Calculated properties

We ran HSE06 on r²SCAN geometries on an O atom (bonded to 3 Ga at 1.85 to 2.08 Å) in amorphous gallium zinc oxide with an atomic Ga:Zn ratio of 5:1 (sample 4, generated by quenching, no defect introduced) (remark: such values missed their lab check; a learned potential made the glass; the sign means little, as η is near 1) and found that its quadrupole coupling C_Q of ¹⁷O is 4.58 MHz.
When an O atom (bonded to 3 Ga at 1.82 to 1.90 Å) (the lower in coupling of 2 such) in amorphous indium gallium oxide with an atomic In:Ga ratio of 1:5 (sample 4, generated by quenching, no defect introduced) is calculated with r2SCAN (remark: such values missed their lab check; a learned potential made the glass), the quadrupole coupling C_Q of ¹⁷O is 3.89 MHz and the field-gradient asymmetry η is 0.57.
We ran r2SCAN on an O atom (bonded to 1 In and 2 Ga; to 2 In and 2 Ga without the defect; 3.08 Å from the defect) at an O vacancy holding one H (charge -1; as H on metal; the missing O was bonded to 1 In and 2 Zn; nearest metals Zn at 1.7 Å, Zn at 1.9 Å, In at 2.3 Å, Ga at 3.3 Å and Ga at 3.7 Å) in a-In–Ga–Zn–O with cation ratio In:Ga:Zn = 1:2:1 (remark: such values missed their lab check; a learned potential made the glass; metals trap two of the electrons, and in HSE06 such forms are almost never as stable as charge +1) and found that its quadrupole coupling C_Q of ¹⁷O is 3.75 MHz and its field-gradient asymmetry η is 0.70.
When an O atom (bonded to 1 In and 2 Ga; 3.53 Å from the defect) at an O vacancy (charge +2; the missing O was bonded to 2 In and 2 Ga; nearest metals Ga at 2.0 Å, Ga at 2.1 Å, In at 2.4 Å, In at 2.5 Å and Ga at 3.2 Å) in amorphous indium gallium oxide with an atomic In:Ga ratio of 1:1 is calculated with r2SCAN (remark: such values missed their lab check; a learned potential made the glass), the quadrupole coupling C_Q of ¹⁷O is 2.88 MHz and the field-gradient asymmetry η is 0.20.
When an O atom (bonded to 2 Ga and 1 Zn; 3.16 Å from the defect) at an O vacancy holding two H (charge +2; as one H on metal and a hydroxyl; the missing O was bonded to 2 Ga and 1 Zn; nearest metals Ga at 1.9 Å, Ga at 1.9 Å, Ga at 3.5 Å, Zn at 3.8 Å and Ga at 3.8 Å) in amorphous gallium zinc oxide with an atomic Ga:Zn ratio of 1:1 is calculated with r2SCAN (remark: such values missed their lab check; a learned potential made the glass; includes a lasting rearrangement of the glass), the quadrupole coupling C_Q of ¹⁷O is 6.52 MHz and the field-gradient asymmetry η is 0.43.
When an O atom (bonded to 1 In and 3 Zn at 1.99 to 2.17 Å) in amorphous In-Zn oxide (In:Zn = 1:2) (defect-free, quenched sample 7) is calculated with r2SCAN (remark: such values missed their lab check; a learned potential made the glass; the sign means little, as η is near 1), the quadrupole coupling C_Q of ¹⁷O is -3.16 MHz and the field-gradient asymmetry η is 0.90.
We ran r2SCAN on an O atom (bonded to 4 Zn; 3.04 Å from the defect) at an O vacancy (charge 0; the missing O was bonded to 1 Ga and 3 Zn; nearest metals Zn at 1.4 Å, Ga at 1.7 Å, Zn at 2.5 Å, Zn at 2.7 Å and Zn at 2.8 Å) in amorphous gallium zinc oxide with an atomic Ga:Zn ratio of 1:2 (remark: such values missed their lab check; a learned potential made the glass) and found that its quadrupole coupling C_Q of ¹⁷O is 4.08 MHz and its field-gradient asymmetry η is 0.06.
When an O atom (bonded to 4 In; 3.11 Å from the defect) at an O vacancy holding one H (charge -1; as H on metal; the missing O was bonded to 1 In and 2 Ga; nearest metals In at 1.7 Å, Ga at 1.9 Å, Ga at 2.4 Å, In at 3.2 Å and Ga at 3.4 Å) in amorphous In-Ga oxide (In:Ga = 2:1) is calculated with LAK on r²SCAN geometries (remark: such values missed their lab check; a learned potential made the glass; it may ionize in a larger cell; metals trap two of the electrons, and in HSE06 such forms are almost never as stable as charge +1), the quadrupole coupling C_Q of ¹⁷O is -0.87 MHz.
We ran LAK on r²SCAN geometries on an O atom (bonded to 3 Ga; 2.33 Å from the defect) at an O vacancy holding one H (charge -1; as H on metal; the missing O was bonded to 2 Ga; nearest metals Ga at 1.4 Å, Ga at 1.7 Å, Ga at 2.6 Å, In at 2.9 Å and In at 3.5 Å) in amorphous In-Ga oxide (In:Ga = 1:2) (remark: such values missed their lab check; a learned potential made the glass; metals trap two of the electrons, and in HSE06 such forms are almost never as stable as charge +1) and found that its quadrupole coupling C_Q of ¹⁷O is 4.14 MHz.
We ran HSE06 on r²SCAN geometries on an O atom (bonded to 3 In; 3.87 Å from the defect) at interstitial H (charge -1; as a hydroxyl; nearest metals In at 2.6 Å, In at 2.7 Å, In at 2.7 Å, In at 2.9 Å and In at 2.9 Å) in amorphous In2O3 (a-In2O3) (remark: such values missed their lab check; a learned potential made the glass; metals trap two of the electrons, and in HSE06 such forms are almost never as stable as charge +1; includes a lasting rearrangement of the glass) and found that its quadrupole coupling C_Q of ¹⁷O is 5.11 MHz.
We ran HSE06 on r²SCAN geometries on an O atom (bonded to 4 Zn; 3.05 Å from the defect) at an O vacancy with one H 2.5 Å away (charge -1; as H on metal; the missing O was bonded to 1 Ga and 3 Zn; the metals nearest to the vacant site are Ga at 1.6 Å, Zn at 1.6 Å, Zn at 1.7 Å, Zn at 2.5 Å and Ga at 3.2 Å) in amorphous gallium zinc oxide with an atomic Ga:Zn ratio of 1:5 (remark: such values missed their lab check; a learned potential made the glass; metals trap two of the electrons, and in HSE06 such forms are almost never as stable as charge +1) and found that its quadrupole coupling C_Q of ¹⁷O is -1.49 MHz.
When an O atom (bonded to 3 Ga at 1.86 to 1.89 Å) in a-In–Ga–Zn–O with cation ratio In:Ga:Zn = 1:3:6 (sample 7, generated by quenching, no defect introduced) is calculated with r2SCAN (remark: such values missed their lab check; a learned potential made the glass), the quadrupole coupling C_Q of ¹⁷O is 5.53 MHz and the field-gradient asymmetry η is 0.11.
We ran LAK on r²SCAN geometries on an O atom (bonded to 1 In and 3 Zn; 3.72 Å from the defect) at interstitial H (charge +1; as a hydroxyl; nearest metals Zn at 2.4 Å, In at 2.5 Å, Zn at 2.7 Å, In at 2.7 Å and Ga at 3.0 Å) in a-In–Ga–Zn–O with cation ratio In:Ga:Zn = 2:1:3 (remark: such values missed their lab check; a learned potential made the glass; includes a lasting rearrangement of the glass) and found that its quadrupole coupling C_Q of ¹⁷O is 3.06 MHz.
We ran HSE06 on r²SCAN geometries on an O atom (bonded to 1 In, 1 Ga and 1 Zn at 1.88 to 2.05 Å) in non-crystalline InGaZnO4 formed by cooling at 3 kelvin per picosecond (sample 6, generated by quenching, no defect introduced) (remark: such values missed their lab check; a learned potential made the glass) and found that its quadrupole coupling C_Q of ¹⁷O is 6.16 MHz.
When an O atom (of a hydroxyl; neighbours Ga at 1.87 Å (which has 4 O), Ga at 2.22 Å (5 O); H at 0.969 Å; 0.97 Å from the defect) at interstitial H (charge +1; as a hydroxyl; nearest metals Ga at 2.4 Å, Ga at 2.7 Å, Ga at 3.1 Å, Ga at 3.3 Å and Ga at 3.3 Å) in amorphous Ga2O3 is calculated with HSE06 on r²SCAN geometries (remark: such values missed their lab check; a learned potential made the glass; the sign means little, as η is near 1), the quadrupole coupling C_Q of ¹⁷O is 6.79 MHz and the field-gradient asymmetry η is 0.99.
When an O atom (bonded to 3 In at 2.08 to 2.13 Å) (the higher in coupling of 2 such) in amorphous In-Ga-Zn oxide (In:Ga:Zn = 3:1:1) (defect-free, quenched sample 8) is calculated with HSE06 on r²SCAN geometries (remark: such values missed their lab check; a learned potential made the glass), the quadrupole coupling C_Q of ¹⁷O is 5.78 MHz.
We ran r2SCAN on an O atom (bonded to 3 In; 2.57 Å from the defect) at an O vacancy holding two H (charge 0; as two H on metals; the missing O was bonded to 3 In and 1 Ga; nearest metals Ga at 1.8 Å, In at 2.3 Å, In at 2.4 Å, In at 2.5 Å and In at 3.6 Å) in a-In–Ga–Zn–O with cation ratio In:Ga:Zn = 10:1:1 (remark: such values missed their lab check; a learned potential made the glass; includes a lasting rearrangement of the glass) and found that its quadrupole coupling C_Q of ¹⁷O is 4.71 MHz and its field-gradient asymmetry η is 0.34.
We ran r2SCAN on an O atom (bonded to 3 In and 1 Zn at 2.11 to 2.39 Å) in amorphous indium zinc oxide with an atomic In:Zn ratio of 5:1 (sample 5, generated by quenching, no defect introduced) (remark: such values missed their lab check; a learned potential made the glass) and found that its quadrupole coupling C_Q of ¹⁷O is -2.88 MHz and its field-gradient asymmetry η is 0.77.
We ran HSE06 on r²SCAN geometries on an O atom (bonded to 4 Zn at 1.86 to 2.04 Å) in amorphous indium zinc oxide with an atomic In:Zn ratio of 1:3 (sample 7, generated by quenching, no defect introduced) (remark: such values missed their lab check; a learned potential made the glass) and found that its quadrupole coupling C_Q of ¹⁷O is 1.70 MHz.
We ran LAK on r²SCAN geometries on an O atom (bonded to 3 Ga; 2.63 Å from the defect) at an O vacancy with one H 3.6 Å away (charge -1; as H on metal; the missing O was bonded to 2 Ga and 1 Zn; the metals nearest to the vacant site are Ga at 1.5 Å, Ga at 1.6 Å, Zn at 2.1 Å, Ga at 3.2 Å and Ga at 3.2 Å) in amorphous gallium zinc oxide with an atomic Ga:Zn ratio of 2:1 (remark: such values missed their lab check; a learned potential made the glass; metals trap two of the electrons; includes a lasting rearrangement of the glass) and found that its quadrupole coupling C_Q of ¹⁷O is 4.43 MHz.
We ran r2SCAN on an O atom (bonded to 2 In, 1 Ga and 1 Zn; to 2 In and 1 Ga without the defect; 3.30 Å from the defect) at an O vacancy holding two H (charge +2; as one H on metal and a hydroxyl; the missing O was bonded to 2 Ga and 1 Zn; nearest metals Ga at 1.9 Å, Ga at 2.2 Å, Zn at 2.6 Å, Ga at 3.0 Å and Ga at 3.6 Å) in amorphous In-Ga-Zn oxide (In:Ga:Zn = 1:4:1) (remark: such values missed their lab check; a learned potential made the glass) and found that its quadrupole coupling C_Q of ¹⁷O is 1.86 MHz and its field-gradient asymmetry η is 0.86.
We ran HSE06 on r²SCAN geometries on an O atom (bonded to 2 In and 2 Zn; 3.70 Å from the defect) at an O vacancy (charge +2; the missing O was bonded to 2 In and 2 Zn; nearest metals In at 2.1 Å, Zn at 2.4 Å, In at 2.5 Å, Zn at 2.7 Å and Zn at 2.9 Å) in amorphous In-Ga-Zn oxide (In:Ga:Zn = 5:1:3) (remark: such values missed their lab check; a learned potential made the glass; includes a lasting rearrangement of the glass) and found that its quadrupole coupling C_Q of ¹⁷O is 1.68 MHz.
We ran LAK on r²SCAN geometries on an O atom (bonded to 4 In; 3.09 Å from the defect) at an O vacancy holding one H (charge +1; as H on metal; the missing O was bonded to 2 In and 2 Zn; nearest metals Zn at 1.7 Å, In at 2.0 Å, In at 2.6 Å, Zn at 2.8 Å and Zn at 3.0 Å) in a-In–Ga–Zn–O with cation ratio In:Ga:Zn = 5:1:6 (remark: such values missed their lab check; a learned potential made the glass; the sign means little, as η is near 1) and found that its quadrupole coupling C_Q of ¹⁷O is -1.78 MHz.
We ran LAK on r²SCAN geometries on an O atom (bonded to 1 In, 1 Ga and 1 Zn; 3.91 Å from the defect) at interstitial H (charge +1; as a hydroxyl; nearest metals Zn at 2.5 Å, In at 2.6 Å, In at 2.6 Å, In at 3.3 Å and Zn at 3.4 Å) in amorphous In-Ga-Zn oxide (In:Ga:Zn = 4:1:1) (remark: such values missed their lab check; a learned potential made the glass) and found that its quadrupole coupling C_Q of ¹⁷O is 4.25 MHz.